clean Si(100)-p(2×2) with buckled dimers, one impact of a neutral 50 eV Xe atom, perpendicular impact, aimed 1.79 Å laterally from a surface Si atom at the very top and 0.84 Å from a deeper Si atom 1.4 Å beneath the top, 0 K slab by r2SCAN molecular dynamics (remark: one trajectory, not a mean) -> greatest depth of the Xe (below the host's highest atom, negative above it) 5.56 Å, closest approach of the projectile to any Si atom 1.98 Å, greatest recoil energy of any of the slab's Si atoms 9.09 eV